DFT results

| crystal | space group | method | CBM effective mass [m_0] |
|---|---|---|---|
| CaThN2 | R-3m | DFT (r2SCAN) | 0.49 |
| Sr3SnSeS3 | Cm | DFT (r2SCAN) | 0.23 |